Calculated properties

Q: What does r2SCAN+rVV10 give for LiZnSiPN₄ (No. 82)?
A: The highest ¹⁴N NQR frequency is 2.036 MHz.